* Al3Ni [Pmmm, orthorhombic]: PBEsol (remark: without LO-TO splitting) highest phonon wavenumber at q = 0 (without LO–TO splitting) 377 cm-1
* Al3CuRh2 [P4/mmm, tetragonal]: PBEsol (remark: without LO-TO splitting) highest phonon wavenumber at q = 0 (without LO–TO splitting) 379 cm-1